Simulation summary

Crystal, Space group, System, Theory, Remark, Result
Cd6Se4TeS, C222, -, Stillinger-Weber (force field), -, transverse speed of sound in a polycrystal 2.308 km/s; elastic Debye temperature 251.0 K
Sc4Ag2ZnAl, R-3m, "neutral Al-on-Sc antisite (8-fold site), 32-atom cell, from the pure elements", optPBE-vdW, doubtful: it includes the strain energy of another functional's geometry, formation energy 0.45 eV
MoWSnSe5S, Cm, -, SOGGA, -, density of states within about 0.4 eV of the Fermi level 0.276 states/eV per atom
Zn6SSe5, Pmm2, -, HISS, -, computed widest gap near the Fermi level 2.935 eV; computed gap between filled and empty levels 2.935 eV